Computed values

compound	space group	system	method	remark	result
MgBi2O6	P42/mnm	(001) surface, 19.6 Å film	PBEsol+D3(BJ)	-	ionization potential 6.60 eV
MoSi2-type Cr₂Al	-	-	rSCAN	-	D(E) averaged from about 0.4 eV below to about 0.4 eV above E_F 0.727 states/eV per atom
La₂Ni₄AgP₃	P4̄m2	neutral lanthanum monovacancy, 30-atom host supercell, chemical potentials taken from the elemental phases	optB88-vdW	doubtful: it includes the strain energy of another functional's geometry	defect formation energy 3.93 eV
(111)-oriented delta-Cr surface	-	6.8-Å-thick slab	r2SCAN	doubtful	mean nearest-neighbour (NN) spacing 2.284 angstrom; closest atom–atom distance 2.234 angstrom
LiCa₂Y₃S₆	C2/m	-	r²SCAN+SOC	-	E_f -2.31 eV atom⁻¹
delta-Pd₂Al₃	P3̄m1	palladium-site niobium, site fraction 1/18	PET-OMAD-S (machine-learned potential)	-	substitutional energy 3.47 eV
AlTiNbO₆	Cc	-	HSE06	-	calculated largest spacing between adjacent energy levels near the Fermi level 4.866 eV; calculated electronic gap between occupied and empty levels 4.866 eV
(010)-oriented La₂PtSi₂ surface	C2/m	4.3-Å-thick slab	PBEsol	-	mean nearest-neighbour (NN) spacing 2.563 angstrom; slab thickness between the outermost nuclei 3.686 angstrom; closest atom–atom distance 2.320 angstrom
fcc Co	-	scandium substitutional, site fraction 1/27	PBEsol	-	lattice constant a 3.495 angstrom; ⟨d⟩ from the doped site to its 12 NNs 2.548 angstrom; relative change in mean atomic volume 2.413 %
ordered Cs₂S₀.₅Se₀.₅	R3̄m	neutral selenium on the sulfur site, 24-atom host supercell, chemical potentials taken from the elemental phases	LDA	doubtful: it includes the strain energy of another functional's geometry	defect formation energy -0.03 eV
(112̄0)-oriented SrMg₂F₆ surface	P3̄1m	10.5-Å-thick slab	r2SCAN	doubtful: it includes the strain energy of another functional's geometry	surface energy σ 0.79 J/m^2
Ta4WSe10	Cm	sheet, 1 layer	rVV10	-	vacuum work function 5.38 eV